Computed values

formula, symmetry, system, functional, remark, result
Rb2SCl6, Fm-3m, uniaxial [111] strain of +1%, PET-OMat-S (machine-learned potential), -, "energy relative to the unstrained cell 0.173 meV/atom; uniaxial stress, positive in tension 0.188 GPa"
cubic K2LiAlH6, -, "(001) biaxial strain, ε = +0.8%", DFT-PBEsol, -, "energy relative to the unstrained cell 0.276 meV/atom; mean in-plane stress, positive in tension 0.475 GPa"
PtSSe, C2/m, "(100) biaxial strain, ε = +1.2%", r²SCAN+D3(BJ), -, "energy relative to the unstrained cell 3.734 meV/atom; mean in-plane stress, positive in tension 2.333 GPa"
stannite Cu2ZnGeSe4, -, "(001) biaxial strain, ε = -1%", MACE-MPA-0 (machine-learned potential), -, "energy relative to the unstrained cell 0.927 meV/atom; mean in-plane stress, positive in tension -0.658 GPa"
galena (PbS), Fm-3m, "uniaxial strain ∥ [110]: +1%, transverse dimensions constant", DFT-PBEsol, -, "energy relative to the unstrained cell 0.667 meV/atom; uniaxial stress, positive in tension 0.999 GPa"
TlGaSSe, P63mc, +3.6% biaxial strain in the (0001) plane, r²SCAN+D3(BJ), -, "energy relative to the unstrained cell 17.20 meV/atom; mean in-plane stress, positive in tension 2.780 GPa"
InAsS, P2_1/m, uniaxial [100] strain of +1.6%, DFT-PBEsol, -, "energy relative to the unstrained cell 1.031 meV/atom; uniaxial stress, positive in tension 0.986 GPa"
TiCu2Al, Fm-3m, "+1.6% biaxial strain in the (001) plane, other dimensions held", EAM (force field), -, "energy relative to the unstrained cell 2.582 meV/atom; mean in-plane stress, positive in tension 1.765 GPa"
cinnabar CdTe, P3_121, "(10-10) biaxial strain, ε = -1.2%", PET-MAD-S 1.6 (machine-learned potential), -, "energy relative to the unstrained cell 1.943 meV/atom; mean in-plane stress, positive in tension -0.843 GPa"
SrCO3, R3m, "(11-20) biaxial strain, ε = -0.75%", DFT-r2SCAN, -, "energy relative to the unstrained cell 0.763 meV/atom; mean in-plane stress, positive in tension -0.910 GPa"
Sr2AsCl, R-3m, +2% biaxial strain in the (0001) plane, r²SCAN+rVV10, -, "energy relative to the unstrained cell 5.082 meV/atom; mean in-plane stress, positive in tension 1.300 GPa"
2H-CuAlO2, P63/mmc, -1.5% uniaxial strain along [1-100], DFT-r2SCAN, -, "energy relative to the unstrained cell 2.242 meV/atom; uniaxial stress, positive in tension -4.572 GPa"
orthorhombic LaGaO3, -, "+2.4% shear, axes [100] and [010]", DFT-PBEsol, -, energy relative to the unstrained cell 2.006 meV/atom; shear stress 2.272 GPa
MgZn2O3, I4/mmm, +1.6% biaxial (001) strain at constant perpendicular cell length, DFT-r2SCAN, -, "energy relative to the unstrained cell 5.758 meV/atom; mean in-plane stress, positive in tension 5.814 GPa"
monoclinic InTaO4, -, "+6.75% shear, axes [100] and [010]", MACE-MPA-0 (machine-learned potential), -, energy relative to the unstrained cell 9.718 meV/atom; shear stress 3.808 GPa
Pb2SnSTe2, P3m1, -1.6% biaxial strain in the (0001) plane, DFT-r2SCAN, -, "energy relative to the unstrained cell 4.865 meV/atom; mean in-plane stress, positive in tension -1.252 GPa"
ordered Si0.5Sn0.25Ge0.25, Cc, uniaxial [001] strain of -2%, LAK, -, "energy relative to the unstrained cell 4.225 meV/atom; uniaxial stress, positive in tension -2.713 GPa"
BaSrCa2P2O, I4mm, uniaxial [001] strain of +0.5%, DFT-r2SCAN, -, "energy relative to the unstrained cell 0.160 meV/atom; uniaxial stress, positive in tension 0.411 GPa"
cinnabar-type HgSe, -, "(11-20) biaxial strain, ε = -1.5%", MACE-MPA-0+D3(BJ) (machine-learned potential), -, "energy relative to the unstrained cell 2.253 meV/atom; mean in-plane stress, positive in tension -0.923 GPa"
GaAl2P3, P3m1, uniaxial [0001] strain of -2.4%, AM05, -, "energy relative to the unstrained cell 5.607 meV/atom; uniaxial stress, positive in tension -3.622 GPa"
NaGaAs, C2/m, "+2.25% shear, axes [001] and [010]", DFT-r2SCAN, -, energy relative to the unstrained cell 0.499 meV/atom; shear stress 0.306 GPa
Al2BPAs2, P3m1, "(0001) biaxial strain, ε = +1%", MACE-MPA-0 (machine-learned potential), -, "energy relative to the unstrained cell 1.534 meV/atom; mean in-plane stress, positive in tension 1.262 GPa"
cubic ZnS, -, "(110) biaxial strain, ε = -2%", Stillinger-Weber (force field), -, "energy relative to the unstrained cell 5.625 meV/atom; mean in-plane stress, positive in tension -2.536 GPa"
ordered Sn0.125Si0.875, P-4m2, +2.4% biaxial (001) strain at constant perpendicular cell length, PET-MAD-S 1.6 (machine-learned potential), -, "energy relative to the unstrained cell 13.55 meV/atom; mean in-plane stress, positive in tension 3.960 GPa"
Al5C3N, P6_3mc, +3% biaxial (10-10) strain at constant perpendicular cell length, DFT-PBEsol, -, "energy relative to the unstrained cell 24.60 meV/atom; mean in-plane stress, positive in tension 10.88 GPa"
SnSi5, I-4m2, uniaxial [001] strain of -1.5%, GFN1-xTB (tight binding), -, "energy relative to the unstrained cell 1.232 meV/atom; uniaxial stress, positive in tension -1.114 GPa"
Sr2SiF8, C2/m, uniaxial [001] strain of +3%, TM, -, "energy relative to the unstrained cell 3.672 meV/atom; uniaxial stress, positive in tension 3.223 GPa"
beta-InSe, P6_3/mmc, uniaxial [1-100] strain of +2%, rVV10, -, "energy relative to the unstrained cell 1.846 meV/atom; uniaxial stress, positive in tension 0.957 GPa"
Cu3Sn, P63/mmc, +2% biaxial strain in the (0001) plane, DFT (LDA), doubtful, energy relative to the unstrained cell 5.712 meV/atom
HgCN2, P2_1/c, "(010) biaxial strain, ε = +3%", r²SCAN+rVV10, -, "energy relative to the unstrained cell 5.499 meV/atom; mean in-plane stress, positive in tension 1.839 GPa"
ordered Mg0.5Zn0.5O, P-4m2, uniaxial [001] strain of -2%, DFT-PBEsol, -, "energy relative to the unstrained cell 0.783 meV/atom; uniaxial stress, positive in tension -0.876 GPa"
Rh4Sn3Pb5, P-43m, "uniaxial strain ∥ [110]: +2.4%, transverse dimensions constant", r²SCAN+rVV10+SOC, -, "energy relative to the unstrained cell 4.401 meV/atom; uniaxial stress, positive in tension 2.674 GPa"